- α-cristobalite SiO2(101) with 4.9 single silanols per nm², etch step (*O)2SiF2 + HCl(g) → (*O)SiClF2 + *OH (HCl breaking the Si-O back bond; once the site has reacted with 1 HF), 1.63 nm² cell: ωB97M-V//r²SCAN+rVV10 (remark: r2SCAN+rVV10 missed its lab check on barriers) intrinsic barrier from the adsorbed state 1.71 eV, transition-state energy relative to the separated reactants 1.26 eV, reverse activation barrier, Ea,rev 1.05 eV
- dimer-reconstructed Si(100)-(2×1) surface with each dimer atom capped by one H, etch step Cl2(g) → Cl (on a further Si) + Cl (on the site's own Si and its neighbour Si), with the surface's Si-Si parted (the first reaction of Cl2 near the Si-H end group's bond of (*Si)2(*SiH)SiH), surface unit cell of 1.18 nm²: RPBE//r²SCAN+rVV10 (remark: r2SCAN+rVV10 missed its lab check on barriers; another bond may react more easily) intrinsic barrier from the adsorbed state 0.40 eV, transition-state energy relative to the separated reactants 0.50 eV, reverse activation barrier, Ea,rev 1.27 eV, overall activation energy, taken as the largest climb from any state to a later one 0.50 eV